At the r2SCAN level, NbTaV2Se8 [P-1, #2] shows a density of 6.492 g/cm3, an average nearest-neighbour interatomic distance of 2.535 Å, an a-axis lattice constant of 6.411 Å, a lattice parameter b of 6.669 Å, a c-axis length of 6.681 Å and a mean V–neighbor distance (6 nearest neighbors) of 2.552 Å.
At the PBEsol level, TaVNb2Se10 [Pm, #6] shows a density of 5.360 g/cm3, an average nearest-neighbour interatomic distance of 2.395 Å, an a-axis lattice constant of 6.103 Å, a lattice parameter b of 3.866 Å, a c-axis length of 15.86 Å and a conventional-cell β of 90.81 deg.
According to PBEsol, Nb4P4SeS3 [C2, #5] has a density of 5.757 g/cm3, an average nearest-neighbour interatomic distance of 2.461 Å, an a-axis lattice constant of 5.828 Å, a lattice parameter b of 12.00 Å, a c-axis length of 5.825 Å and a conventional-cell β of 108.3 deg.
At the PBEsol level, ZrTe2 [C2/m] shows a density of 6.721 g/cm3, an average nearest-neighbour interatomic distance of 2.880 Å and a mean Zr–neighbor distance (6 nearest neighbors) of 2.881 Å. In the lab, ZrTe2 (P-3m1) shows a density of 6.38 g/cm³.
At the PBEsol level, BaSrZr2O6 [P4/mmm, #123] shows a density of 5.839 g/cm3, a c-axis length of 4.151 Å and a mean Zr–neighbor distance (6 nearest neighbors) of 2.076 Å.
According to PBE, Zr4CN3 [Pm-3m] has a density of 7.045 g/cm3, an average nearest-neighbour interatomic distance of 2.311 Å, an a-axis lattice constant of 4.622 Å, a mean N–neighbor distance (6 nearest neighbors) of 2.311 Å and a mean C–neighbor distance (6 nearest neighbors) of 2.311 Å.
At the PBEsol level, Ti2TaNbSi8 [C222, #21] shows a density of 5.842 g/cm3, an average nearest-neighbour interatomic distance of 2.533 Å, an a-axis lattice constant of 8.245 Å, a lattice parameter b of 8.574 Å, a c-axis length of 4.779 Å and a mean Nb–neighbor distance (10 nearest neighbors) of 2.682 Å.
According to PBE, PbSb2O6 [P-31m] (remark: doubtful) has a density of 6.614 g/cm3.
According to PBE, CsK2RbN2O16Br2 [C222, #21] has a density of 2.840 g/cm3, an average nearest-neighbour interatomic distance of 1.761 Å, an a-axis lattice constant of 7.780 Å, a lattice parameter b of 14.08 Å, a c-axis length of 7.907 Å and a mean Cs–neighbor distance (12 nearest neighbors) of 3.258 Å.
According to PBEsol, GaB2Al3N6 [P31m, #157] has a density of 3.972 g/cm3, an average nearest-neighbour interatomic distance of 1.705 Å, an a-axis lattice constant of 5.094 Å, a c-axis length of 4.769 Å, a mean Ga–neighbor distance (4 nearest neighbors) of 2.010 Å and a mean B–neighbor distance (4 nearest neighbors) of 1.642 Å.
At the PBE level, Ca3ZnO4 [P-43m, #215] shows a density of 3.152 g/cm3, an average nearest-neighbour interatomic distance of 2.134 Å, an a-axis lattice constant of 5.085 Å and a mean Ca–neighbor distance (4 nearest neighbors) of 2.252 Å.
At the PBEsol level, Ga4P3N [P-43m, #215] shows a density of 4.548 g/cm3, an average nearest-neighbour interatomic distance of 2.154 Å, an a-axis lattice constant of 5.203 Å, a mean P–neighbor distance (4 nearest neighbors) of 2.329 Å and a mean N–neighbor distance (4 nearest neighbors) of 2.049 Å.
According to PBEsol, β-Ga2O3 has a density of 5.884 g/cm3, an average nearest-neighbour interatomic distance of 1.868 Å, an a-axis lattice constant of 12.28 Å, a lattice parameter b of 3.050 Å, a c-axis length of 5.813 Å and a conventional-cell β of 103.7 deg. As measured, it has a density of 5.88 g/cm³ (beta) and a = 4.982, c = 13.433 Å (298 K, on the paper's own axes).
At the LDA level, Al3AsSb2 [I-4m2, #119] shows a density of 4.209 g/cm3, an average nearest-neighbour interatomic distance of 2.555 Å and a mean Al–neighbor distance (4 nearest neighbors) of 2.576 Å.
According to r2SCAN, Pd2IrNiSi8 [P2/m, #10] has a density of 6.365 g/cm3, an average nearest-neighbour interatomic distance of 2.392 Å, an a-axis lattice constant of 6.837 Å, a lattice parameter b of 4.014 Å, a c-axis length of 6.881 Å and a conventional-cell β of 108.0 deg.
At the PBEsol level, GeO2 [P63/mmc] shows a density of 2.779 g/cm3, an average nearest-neighbour interatomic distance of 1.719 Å, an a-axis lattice constant of 5.614 Å, a c-axis length of 9.164 Å and a mean Ge–neighbor distance (4 nearest neighbors) of 1.719 Å. Experimentally, GeO2 (amorphous) has a density of 3600 kg/m³.
At the PBE level, HfWZr4Ti2N8 [I4/mmm, #139] shows a density of 8.617 g/cm3, an average nearest-neighbour interatomic distance of 2.237 Å, an a-axis lattice constant of 6.340 Å, a c-axis length of 8.965 Å, a mean Hf–neighbor distance (6 nearest neighbors) of 2.233 Å and a mean W–neighbor distance (6 nearest neighbors) of 2.250 Å.
At the PBE level, CsRb2Sn3Br9 [P-3m1, #164] shows a density of 3.757 g/cm3, an average nearest-neighbour interatomic distance of 3.139 Å, an a-axis lattice constant of 8.304 Å, a c-axis length of 10.21 Å, a mean Cs–neighbor distance (12 nearest neighbors) of 4.180 Å and a mean Rb–neighbor distance (12 nearest neighbors) of 4.152 Å.
At the PBE level, Ca3MgSi2 [Pn-3m] shows a density of 1.939 g/cm3, an average nearest-neighbour interatomic distance of 3.034 Å, an a-axis lattice constant of 7.006 Å, a mean Mg–neighbor distance (4 nearest neighbors) of 3.034 Å and a mean Ca–neighbor distance (4 nearest neighbors) of 3.034 Å.
At the r2SCAN level, Mo2RuIrO8 [P2/m, #10] shows a density of 7.761 g/cm3, an average nearest-neighbour interatomic distance of 1.959 Å, an a-axis lattice constant of 4.725 Å, a lattice parameter b of 2.937 Å, a c-axis length of 9.455 Å and a conventional-cell β of 90.80 deg.
At the PBE level, SnPbGe2Si16 [Pm] shows a density of 3.435 g/cm3, an average nearest-neighbour interatomic distance of 2.395 Å, an a-axis lattice constant of 6.870 Å, a lattice parameter b of 3.970 Å, a c-axis length of 16.47 Å and a conventional-cell β of 97.95 deg.
According to PBE, InAlO3 [Cm, #8] has a density of 5.439 g/cm3, an average nearest-neighbour interatomic distance of 1.912 Å, an a-axis lattice constant of 12.30 Å, a lattice parameter b of 3.179 Å, a c-axis length of 5.968 Å and a conventional-cell β of 96.86 deg.
At the PBE+D3(BJ) level, TaMo2SnSe8 [P-6m2, #187] shows a density of 7.296 g/cm3, an average nearest-neighbour interatomic distance of 2.605 Å, an a-axis lattice constant of 3.392 Å, a c-axis length of 25.66 Å and a mean Se–neighbor distance (3 nearest neighbors) of 2.605 Å.
At the PBE+D3(BJ) level, Sn3Hf3S6Te4Se2 [P3, #143] shows a density of 6.339 g/cm3, an average nearest-neighbour interatomic distance of 2.659 Å, an a-axis lattice constant of 6.546 Å, a c-axis length of 12.37 Å, a mean Se–neighbor distance (3 nearest neighbors) of 2.687 Å and a mean Te–neighbor distance (3 nearest neighbors) of 2.889 Å.
At the PBE level, Mg3ZnO4 [P-43m] shows a density of 3.432 g/cm3, an average nearest-neighbour interatomic distance of 1.992 Å, an a-axis lattice constant of 4.609 Å, a mean Zn–neighbor distance (4 nearest neighbors) of 2.018 Å and a mean Mg–neighbor distance (4 nearest neighbors) of 1.988 Å.
According to PBE, InW3 [Fm-3m] has a density of 16.14 g/cm3, an average nearest-neighbour interatomic distance of 2.813 Å, an a-axis lattice constant of 6.497 Å, a mean W–neighbor distance (8 nearest neighbors) of 2.813 Å and a mean In–neighbor distance (8 nearest neighbors) of 2.813 Å.
At the PBE level, Zn2SnGeO6 [R3, #146] shows a density of 6.235 g/cm3, an average nearest-neighbour interatomic distance of 1.974 Å, an a-axis lattice constant of 5.227 Å, a c-axis length of 14.12 Å, a mean Sn–neighbor distance (6 nearest neighbors) of 2.094 Å and a mean Ge–neighbor distance (6 nearest neighbors) of 1.949 Å.
According to PBE, Cu2Au7Zn3 [P-62m] has a density of 14.47 g/cm3, an average nearest-neighbour interatomic distance of 2.757 Å, an a-axis lattice constant of 5.047 Å, a c-axis length of 8.857 Å, a mean Cu–neighbor distance (12 nearest neighbors) of 2.861 Å and a mean Au–neighbor distance (12 nearest neighbors) of 2.852 Å.
At the PBEsol level, ordered Zr0.5Ti0.5O2 [Pmc2_1, #26] shows a density of 3.043 g/cm3, an average nearest-neighbour interatomic distance of 1.896 Å, an a-axis lattice constant of 3.854 Å, a lattice parameter b of 9.375 Å, a c-axis length of 6.133 Å and a mean Zr–neighbor distance (5 nearest neighbors) of 2.024 Å. When Zr0.5Ti0.5O2 (orthorhombic, Pbcn) is measured, the density is 5.06 g/cm³.
According to PBE, YScTaNbO8 [C2, #5] has a density of 6.220 g/cm3, an average nearest-neighbour interatomic distance of 1.959 Å, an a-axis lattice constant of 6.929 Å, a lattice parameter b of 10.91 Å, a c-axis length of 5.031 Å and a conventional-cell β of 131.2 deg.
At the PBE level, GaAl5PSb5 [Pm, #6] shows a density of 4.109 g/cm3, an average nearest-neighbour interatomic distance of 2.590 Å, an a-axis lattice constant of 7.479 Å, a lattice parameter b of 4.318 Å, a c-axis length of 10.56 Å and a conventional-cell β of 90.03 deg.
According to PBE, SnSiGeO6 [P1, #1] has a density of 3.823 g/cm3, an average nearest-neighbour interatomic distance of 1.715 Å, an a-axis lattice constant of 4.997 Å, a lattice parameter b of 5.279 Å, a c-axis length of 5.848 Å and a mean Si–neighbor distance (4 nearest neighbors) of 1.642 Å.